Computed values

We ran DFT (r2SCAN) on orthorhombic BiInO4 (space group Cmmm) and found that its L* (CIELAB colour) is 50, its color coordinate a* is 1, its yellowness (b*) is 0.00 and its metric chroma C*_ab is 1. We ran DFT (r2SCAN) on cubic CrMnFeAs (space group F-43m) and found that its L* (CIELAB colour) is 77, its color coordinate a* is 6, its yellowness (b*) is 0.00 and its metric chroma C*_ab is 6. When cubic CaYPdAg (space group F-43m) is calculated with DFT (r2SCAN), the L* (CIELAB colour) is 79, the color coordinate a* is 0.00, the yellowness (b*) is 23 and the metric chroma C*_ab is 23. When orthorhombic magnesium stannide (space group Pnma) is calculated with DFT (r2SCAN), the L* (CIELAB colour) is 83, the color coordinate a* is -2, the yellowness (b*) is -6 and the metric chroma C*_ab is 6. When hexagonal YPdP (space group P63/mmc) is calculated with DFT (r2SCAN), the L* (CIELAB colour) is 75, the color coordinate a* is -1, the yellowness (b*) is 10 and the metric chroma C*_ab is 10. When tetragonal V2Au3 (space group P4/nmm) is calculated with DFT (r2SCAN), the L* (CIELAB colour) is 75, the color coordinate a* is -1, the yellowness (b*) is -2 and the metric chroma C*_ab is 2. We ran DFT (r2SCAN) on tetragonal Mg2In8Bi (space group P4/mmm) and found that its L* (CIELAB colour) is 94, its color coordinate a* is -1, its yellowness (b*) is 0.00 and its metric chroma C*_ab is 1. We ran r2SCAN+rVV10 on cubic Y4SnSb3 (space group Pm-3m) and found that its L* (CIELAB colour) is 64, its color coordinate a* is 2, its yellowness (b*) is -3 and its metric chroma C*_ab is 4. We ran DFT (r2SCAN) on tetragonal SrPtZnSi2 (space group I-4m2) and found that its L* (CIELAB colour) is 70, its color coordinate a* is -4, its yellowness (b*) is -7 and its metric chroma C*_ab is 8. We ran DFT (r2SCAN) on rhombohedral Ba2Mg12Ag5 (space group R-3m) and found that its L* (CIELAB colour) is 88, its color coordinate a* is -1, its yellowness (b*) is 3 and its metric chroma C*_ab is 3. We ran DFT (r2SCAN) on tetragonal ThPt2B2C (space group I4/mmm) and found that its L* (CIELAB colour) is 69, its color coordinate a* is 4, its yellowness (b*) is 3 and its metric chroma C*_ab is 5. When orthorhombic Pd2AgBi2 (space group Immm) is calculated with DFT (r2SCAN), the L* (CIELAB colour) is 81, the color coordinate a* is 2, the yellowness (b*) is 4 and the metric chroma C*_ab is 5.